Computed values

## I_Ni defect 5.0 Å beneath the Ni/Si-terminated (010) surface of NiSi, axes b < a < c
r²SCAN+rVV10 on rescaled rev-vdW-DF2 geometries results
remark: the same calculation in rev-vdW-DF2 missed its lab check on pure metals; metastable, as a structure with a displaced host atom lies lower
substitution energy (I taken from gaseous HI minus ½ H2, Ni returned to ferromagnetic solid Ni): 6.77 eV

## the reaction NH3* → NH2* + H* on Rh(211) precovered with 1.7 (MeCp) per nm², 1.78 nm² cell
optB88-vdW//rev-vdW-DF2 results
remark: the same calculation in rev-vdW-DF2 missed its lab check on clean surfaces' barriers; the layer has a lower arrangement that the search missed; any barrier to entering the layer is left out
energy of the transition state relative to the gas-phase reactant: 0.01 eV

## gas-phase protolysis MoHCp2I + HI → MoCp2I2 + H2
ωB97X-D3(BJ) results
reaction entropy at 298 K and 1 bar: -33.0 J/(mol K)
zero-point contribution to the reaction enthalpy: -6.0 kJ/mol

## 2H-WS2 (P63/mmc) with Te on 6.25% of the S sites (2.3×10²¹ cm⁻³), bulk layered crystal, periodic array of neutral dopants, at the undoped r2SCAN+rVV10 lattice, no spin-orbit coupling
LAK on r²SCAN+rVV10 geometries results
remark: the same calculation in HSE06 missed its lab check; other states lie between the host-like edges
theoretical change in the band gap on doping (between the host-like band edges): -0.106 eV

## the aqueous cleavage of the Si-N bond of Si(SiH3)3-NHSiH3 (a cluster model of silicon-rich nitride) by water (helped by H3PO4), 3 further explicit waters, etchant at 1 mol/L, direct path with no adduct
PBE0-D3(BJ)/SMD//B3LYP-D4 results
remark: this method missed its lab check; the change with temperature is unreliable; ωB97M-V's Si-N barriers are far below those from measured etch rates
log10 of the Eyring rate per bond in s⁻¹ (80 °C, 1 mol/L of etchant): 4.6
log10 of the Eyring rate per bond in s⁻¹ (160 °C, 1 mol/L of etchant): 4.3

## the gas-phase reaction TaF5(NMe3) → TaF5 + NMe3
a collision-limit estimate on CCSD(T)//PBE0-D3(BJ) results
remark: not checked against measurements
log10 of an upper bound on the high-pressure rate constant in s⁻¹ (200 °C): 1.9

## a single Cu adatom on two layers of pseudomorphic Ni on Ru(0001)
transition-state theory on RPBE with PBEsol's prefactor results
remark: not checked against measurements; the adatom is metastable, as it's lower once it enters or rearranges the surface; it's partly embedded in the top layer; the added element's arrangement is assumed; the prefactor is assumed, and may be tenfold off
rate per path of exchange with a surface atom (25 °C): 3.1e+08 s⁻¹
rate per path of exchange with a surface atom (100 °C): 2.2e+09 s⁻¹
rate per path of exchange with a surface atom (250 °C): 2e+10 s⁻¹
rate per path of exchange with a surface atom (400 °C): 6.7e+10 s⁻¹

## iridium [Fm-3m], defect pair of aluminum and off-center fluorine, each replacing one iridium atom,, 108-site supercell
DFT-r2SCAN results
Al-F distance (in the most stable configuration found): 1.81 Å

## formation of Al(CH3)2* and CH3* from Al(CH3)3* on the Al/Rh-terminated (110) facet of RhAl already carrying 15.8 Rh adatoms per nm², 1.01 nm² cell
harmonic transition-state theory on optB88-vdW//rev-vdW-DF2 results
remark: the same calculation in rev-vdW-DF2 missed its lab check on clean surfaces' barriers; a bond is so stretched that an adsorbate may be little more than its pieces; an adsorbed state may be short-lived; it may split as it lands; only an estimate, as no saddle converged; further bonds break past the saddle
log10 of the forward rate constant in s⁻¹ (200 °C): 11.8
log10 of the forward rate constant in s⁻¹ (300 °C): 11.9
log10 of the forward rate constant in s⁻¹ (400 °C): 12.1

## aminated m-HfO2(001) surface with bridging NH2 and bridging OH coverages of 3.8 and 3.8 nm⁻², respectively, Xe atom (no bond to the surface) of reacted XeF2 (split into Xe (with no bond to the surface) and 2 × F (on Hf)), coverage 0.95 per nm²
PBEsol ΔSCF on r²SCAN+rVV10 geometries results
remark: its lab check passed, but had no case like this; the surface is metastable, as it has a lower form; other products may be lower
core-level Xe 3d5/2 binding energy (from the vacuum level of the adsorbate-free surface, calibrated to one measured line): 674.94 eV

## hexagonal La2O3 [P-3m1], Si on La's site next to a vacancy of La, charge -1, spin 1/2, about C1 symmetry
PBEsol on HSE06 geometries results
remark: this charge is never the stable one
net spin on all the La atoms: -0.01 electrons
net spin on all the O atoms: 1.01 electrons
net spin on all the Si atoms: 0.00 electrons

## reaction Hf(NH2)CpCl3* → Hf(HCl)Cp(NH)Cl2* on Hf/N-terminated HfN(100)
harmonic transition-state theory on RPBE//rev-vdW-DF2 results
remark: an adsorbate's ring lies on the surface, and has nearly left its metal; the path's real top is probably higher; probably too high; only an estimate, as no saddle converged
log10 of the backward rate constant in s⁻¹ (300 °C): 9.1

## β-Si3N4(0001) with 6.0 NH2 and 6.0 NH per nm², band of the N-H stretch of weakly hydrogen-bonded NH bonded to two Si (one mode per cell) at the reacting site before the step N-HfCl3* + N2H4 → N-HfCl2(NHNH2)* + HCl (earlier: HfCl4 binds at N-H and loses Cl as HCl), 1.5 nm² cell
rev-vdW-DF2 results
remark: not checked against measurements
infrared intensity (per cell, field normal to the surface): 11 km/mol

## the aqueous reaction H3PO4 + Zn(OH)(TeH)(H2O)2 → Zn(OH)(OP(O)(OH)2)(H2O)2 + TeH2, undissociated molecules at 1 mol/L in pure water, no explicit solvent
PBE0-D3(BJ)/SMD//B3LYP-D4 results
remark: checked against only a few measurements
Gibbs energy of reaction at 25 °C: 2.4 kJ/mol

## initially clean InP(110) after adsorption of 10.9 Cl atoms per nm², 1.47 nm² cell
RPBE//r²SCAN+rVV10 results
remark: a rebuilt layer, which a real surface needn't reach; r2SCAN+rVV10 missed its lab check on level shifts
shift of the vacuum level from the unmodified surface (against the potential deep in the slab): 1.25 eV

## a shorted capacitor of wurtzite Al0.67Sc0.33N (0001) between Ti-ended TiN(111) electrodes, 8 cation planes thick, ordered alloy with zigzag chains of the rarer cation, rock-salt TiN strained to fit the film, abrupt single-domain model, with Pt in place of the metal of the electrode's first plane at its top interface, polarized away from the top interface
r²SCAN+rVV10 results
remark: the same calculation in HSE06 missed its lab check; the electrode is strained by up to 5.6%; an electrode reconstructed
electron barrier (interface that the polarization points away from): 1.70 eV
electron barrier (interface that the polarization points toward): 1.73 eV
hole barrier (interface that the polarization points away from): 1.62 eV
hole barrier (interface that the polarization points toward): 1.59 eV

## OH-terminated monoclinic ZrO2(001) (7.5 bridging OH nm⁻²), band of the O-H stretch of hydrogen-bonded OH bonded to two Zr (2 modes per cell) at the reacting site before the step O-H* + HfCl4 → O-HfCl3* + HCl, 1.1 nm² cell
r²SCAN+rVV10 results
mean length of the stretching bonds: 0.976 Å
Cartesian force constant between the bond's two atoms (along the bond): 42.8 eV/Å²
hydrogen-bond length from H to O: 2.06 Å

## orthorhombic (Pca2_1) Hf0.5Zr0.5O2(001) ferroelectric capacitor with N-terminated TiN(111) electrodes at zero bias, 8 cation planes thick, ordered alloy, rock-salt TiN strained to fit the film, abrupt single-domain model, polarization counted from cubic fluorite, with 1 O added for each outermost cation at its top interface, polarized away from the top interface
r²SCAN+rVV10 results
remark: not checked against measurements
mean out-of-plane polar cation-anion offset in the bulk: 0.29 Å

## hydroxylated α-Al2O3(0001) surface with 15.3 bridging OH groups per nm², band of the bend of CH bonded to two C and Ru (mixed with the C-C stretch of CH bonded to two C and Ru; wag of CH2 bonded to two C; the highest in wavenumber of 7 such; 2 modes per cell) at the reacting site after the step Ru(chd)(CO)3 → Ru(chd)(CO)2* + CO (chd = 1,3-cyclohexadiene), 1.4 nm² cell
DFT-PBEsol results
remark: not checked against measurements; the product may have lower forms
infrared intensity (per cell, field normal to the surface): 3.6 km/mol

## aqueous cleavage of the Si-O bond of SiF-O at a corner of the cage Si4O6, whose other corners bear H (a cluster model of SiO2) by water (helped by H3PO4), 3 further explicit waters, etchant at 1 mol/L, associative path
ωB97M-V/C-PCM//B3LYP-D4 results
remark: this method missed its lab check
Gibbs energy of the product complex relative to the separated reactants (25 °C): -60.3 kJ/mol

## 5-fold site on the GaF3(01-12) surface, ligand transfer F* + SiCl4 → Cl* + SiFCl3, which hands Cl to a top Ga atom (originally bonded to 5 F; already with 1 Cl in place of as many F), 2.01 nm² cell
HSE06-D3(BJ)//r²SCAN+rVV10 results
remark: r2SCAN+rVV10 missed its lab check on barriers; a higher saddle may lie on the way; other bonds change too; the saddle covers only a later part of the step; the saddle covers only part of the step
reverse barrier (from the adsorbed products): 0.49 eV

## clean InSb(110), reaction PH3(g) → PH2* + H* (dissociative adsorption; PH2 goes to the In atom and H to the Sb atom) at two bonded surface atoms (bare In and bare Sb), 1.80 nm² cell
rev-vdW-DF2//r²SCAN+rVV10 results
remark: r2SCAN+rVV10 missed its lab check on barriers
activation barrier (from the adsorbed state): 1.45 eV
transition-state energy (relative to the separated reactants): 0.92 eV
reverse barrier: 1.04 eV

## additional Br atom in a-Ti37Al27C36, in one cell, at the highest saddle of the easiest endless path, with nearby atoms Al 2.44, Al 2.53, Ti 2.55, Ti 2.56, Ti 2.86, Ti 3.25 Å away, without zero-point energy
DFT-r2SCAN results
remark: not checked against measurements; a site's energy may be too low, if the glass itself settled; a most stable site has a host atom moved to another place, and a lower one may have been missed; the chain of hops may not join up in DFT; for H in metallic glasses such barriers are mostly above the measured ones; a learned potential made the glass
activation energy of diffusion: 2.60 eV

## elementary step NH3* → NH2* + H* on the Al/Cu-terminated η2-CuAl(001) surface, with cell axes ordered b < c < a
r²SCAN+rVV10//rev-vdW-DF2 results
remark: the same calculation in rev-vdW-DF2 missed its lab check
activation barrier from the adsorbed reactant: 1.20 eV
energy of the transition state relative to the gas-phase reactant: -0.05 eV

## the reaction Al(CH2CHCH2)(N(CH3)2)* → Al(CH2CHCH2)* + N(CH3)2* on Al-terminated NiAl(100)
optB88-vdW//rev-vdW-DF2 results
remark: this method puts whole depositions too far uphill
reaction energy (each species adsorbed separately): 0.02 eV

## Pt(111)/a-HfO2/Pt(111), Pt atom (bonded to 9 Pt at 2.77 to 3.06 Å and 2 Hf at 2.88 to 3.15 Å; 2.9 Å from the defect's centre; 0.3 Å outside the electrode's outer plane) at H on O's site (1.9 Å into the amorphous HfO2 from the electrode's outer plane) in a stack
r²SCAN ΔSCF results
remark: atoms' shifts narrowly missed their lab check; one small model of the interface; the stack has a lower, rebuilt form; includes a wider rearrangement of the stack; atoms move off their sites
core-level Pt 4f binding-energy shift (relative to the same atom without the defect): -0.21 eV

## second transition state in the aqueous cleavage of the Si-O bond of Si(CF3)(OH)2-OSiH3 (a cluster model of a low-k film or a silane's monolayer) by F⁻, 3 further explicit waters, etchant at 1 mol/L, associative path; at this point: Si-O breaks
ωB97M-V/SMD//B3LYP-D4 results
Si-O Wiberg bond order (bond to the leaving group): 0.11
intrinsic atomic orbital charge on the central Si: 1.81 e
intrinsic atomic orbital charge on the leaving O: -1.04 e

## In-Ga-Zn oxide (amorphous, 1:1:4 metal atomic ratio), O atom (bonded to 2 In and 2 Zn; 3.98 Å from the defect) at an O vacancy (charge +2; the missing O was bonded to 1 In, 1 Ga and 2 Zn; nearest metals Zn at 2.1 Å, Zn at 2.3 Å, Ga at 2.3 Å, In at 2.6 Å and Ga at 2.9 Å)
LAK on r²SCAN geometries results
remark: such values missed their lab check; a learned potential made the glass
quadrupole coupling C_Q of ¹⁷O: 2.49 MHz

## titanium monosilicide [Pnma], V_Ti–I complex, I next to 6 Si and 4 Ti, host Si displaced off the lattice sites, including the vacancy's formation, I taken from I2 gas, removed Ti referred to the pure element
RPBE on rescaled r²SCAN geometries results
remark: not checked against measurements
solution energy (without zero-point energy): 6.06 eV
solution energy (with zero-point energy from r2SCAN): 6.09 eV

## aqueous Hf-O scission with H3PO4 as the etching species (Hf(OH)F2-OHf(OH)3 cluster for HfO2), 3 further explicit waters, etchant at 1 mol/L, a path on which the metal first binds the new group
ωB97M-V/SMD//B3LYP-D4 results
remark: this method missed its lab check; no saddle was found, so a constrained structure stands in for it; includes the metal's uptake of water; the metal may hold too few waters; forms with a further bridge, which can be much lower, were left out
electronic energy of the third transition state relative to the separated reactants (Hf-O breaks): -198.1 kJ/mol

## gas-phase ion-pair formation e⁻ + Nb(tBu)Cl4 → Nb(tBu)Cl3⁺ + Cl⁻ + e⁻
r²SCAN-D4//ωB97X-D3(BJ) results
remark: not checked against measurements
thermochemical threshold energy at 0 K: 6.41 eV

## H/Si0.5Ge0.5(001)-(2×1) (covered except at the reacting site), band of the rock of GeH3 bonded to Si (mixed with the motion of the slab's own bonds; 4 modes per cell) at the reacting site after the step Ge2H6(g) → GeH3* + GeH3* (at the two atoms of one dimer (bare Si and bare Si)), 2.5 nm² cell
rev-vdW-DF2 results
remark: the product may have lower forms
harmonic wavenumber (intensity-weighted mean): 452 cm-1